When hexagonal GaInY$_4$N$_2$ (space group P$\bar{6}$m2) is calculated with GGA-PBEsol, the density of states within about 0.2 eV of the Fermi energy is 0.604 states/eV per atom, the VRH shear modulus G is 52.64 GPa, the VRH-averaged elastic modulus E is 132.8 GPa, the elastic tensor component C$_{11}$ is 163.9 GPa, the elastic tensor component C$_{12}$ is 58.76 GPa and the elastic tensor component C$_{13}$ is 55.83 GPa.
When hexagonal GaMnZrC (space group P$\bar{6}$m2) is calculated with WC, the density of states within about 0.2 eV of the Fermi energy is 0.615 states/eV per atom, the degree of spin polarisation around E$_F$ is -22.68 %, the highest spin moment of any atom is 1.328 μ_B, the E$_{MCA}$ (positive: easy axis, negative: easy plane) is -0.065 meV/atom, the MCA energy density (+ easy axis, − easy plane) is -0.766 MJ/m³ and the local orbital moment on the most magnetic species is 0.010 μ_B.
When monoclinic Ga$_2$Ni$_4$La$_2$Ca (space group C2/m) is calculated with GGA-PBEsol, the density of states within about 0.2 eV of the Fermi energy is 0.623 states/eV per atom.
When CaPt3Si2 (space group P6/mmm) (on the lattice of CaNi3Si2) is calculated with LDA, the density of states within about 0.2 eV of the Fermi energy is 0.350 states/eV per atom.
When orthorhombic Sn$_2$CuAuPd$_4$ (space group Pmmm) ((001) in-plane biaxial strain of -4.5%) is calculated with SOGGA11, the density of states within about 0.2 eV of the Fermi energy is 0.512 states/eV per atom, the E$_{strain}$ is 37.92 meV/atom and the half-trace of the in-plane stress tensor (compression negative) is -8.690 GPa.
When orthorhombic TiSc$_2$Ge (space group Cmcm) is calculated with WC, the density of states within about 0.2 eV of the Fermi energy is 1.018 states/eV per atom, the degree of spin polarisation around E$_F$ is 0.17 % and the highest spin moment of any atom is 1.089 μ_B.
We ran r²SCAN on CoPd5 (space group Amm2) and found that its density of states within about 0.2 eV of the Fermi energy is 1.024 states/eV per atom, its degree of spin polarisation around E$_F$ is -61.37 % and its highest spin moment of any atom is 2.358 μ_B.
When CrFe5Al2 (space group I4/mmm) is calculated with LDA, the density of states within about 0.2 eV of the Fermi energy is 0.986 states/eV per atom, the degree of spin polarisation around E$_F$ is 33.80 % and the highest spin moment of any atom is 2.046 μ_B.
We ran SG4 on MoTi2C (space group Cmcm) and found that its density of states within about 0.2 eV of the Fermi energy is 0.707 states/eV per atom.
We ran HSE on tetragonal PdAu$_3$ (space group I4/mmm) (in the Au$_3$Cu lattice) and found that its density of states within about 0.2 eV of the Fermi energy is 0.245 states/eV per atom, its VRH shear modulus G is 37.16 GPa, its VRH-averaged elastic modulus E is 104.4 GPa, its elastic tensor component C$_{11}$ is 210.8 GPa, its elastic tensor component C$_{12}$ is 177.1 GPa and its elastic tensor component C$_{13}$ is 165.7 GPa.
When monoclinic W$_2$TaZrC$_4$ (space group C2/m) (under 4.5 GPa) is calculated with r²SCAN, the density of states within about 0.2 eV of the Fermi energy is 0.213 states/eV per atom.
We ran LAK on tetragonal InIr$_3$La$_2$Si$_4$ (space group P$\bar{4}$m2) (under 1.5 GPa) (remark: doubtful) and found that its density of states within about 0.2 eV of the Fermi energy is 0.544 states/eV per atom.
We ran vdW-DF2 on HfTaGe (space group P4/nmm) and found that its density of states within about 0.2 eV of the Fermi energy is 0.358 states/eV per atom.
When tetragonal GaCu$_2$Hf$_2$SiAs$_2$ (space group P$\bar{4}$m2) is calculated with r²SCAN, the density of states within about 0.2 eV of the Fermi energy is 0.226 states/eV per atom, the VRH shear modulus G is 74.10 GPa, the VRH-averaged elastic modulus E is 187.0 GPa, the elastic tensor component C$_{11}$ is 238.4 GPa, the elastic tensor component C$_{12}$ is 101.0 GPa and the elastic tensor component C$_{13}$ is 89.20 GPa.
When Fe3Cd2B2 (space group Cmmm) (on the lattice of Fe3Al2B2) is calculated with GGA-PBEsol, the density of states within about 0.2 eV of the Fermi energy is 0.582 states/eV per atom, the degree of spin polarisation around E$_F$ is -24.82 % and the highest spin moment of any atom is 2.197 μ_B.
When TiNb2Ru4Al (space group R-3m) (+2% biaxial strain in the (0001) plane, other dimensions held) is calculated with r²SCAN, the density of states within about 0.2 eV of the Fermi energy is 0.482 states/eV per atom, the E$_{strain}$ is 19.81 meV/atom and the half-trace of the in-plane stress tensor (compression negative) is 10.08 GPa.